## CrMnNi6 (#123)
TPSS results
net magnetization: 0.79 μB per atom